wurtzite aluminum nitride, titanium–germanium defect pair (TiAl–GeAl), charge +1, spin 1/2, about Cs symmetry, nucleus: N with 3 Al at 1.87 to 1.90 Å and 1 Ti at 1.95 Å, 1.95 Å from the atom with the most spin, mean of 2 alike by hybrid DFT (HSE06) -> isotropic hyperfine parameter A$_{iso}$ of ¹⁴N -2.73 MHz, ¹⁴N dipolar HFCC A$_{dip}$ (A∥ = A$_{iso}$ + 2A_dip) 0.44 MHz, ¹⁴N nuclear quadrupole coupling constant -0.89 MHz, EFG asymmetry parameter η 0.27, spin-up minus spin-down electron count in the atom's Voronoi cell 0.001 electrons, spin-up minus spin-down s occupation in the atom's PAW sphere -0.001 electrons